Calculated properties

| crystal | symmetry | method | result |
|---|---|---|---|
| orthorhombic intermetallic Rb₄PtBi₂ | Immm | r2SCAN+rVV10 | density 4.91 g/cm³; cohesive energy 2.34 eV/atom |
| trigonal CsTa₃Se₆ (cesium tantalum selenide) | P31m | GGA-PBE | net magnetic moment 0.0 μB/atom |